First-principles data

CuGa2AsS2(001) (No. 119) was studied in DFT (r2SCAN), where its surface energy γ equals 0.4 J m⁻².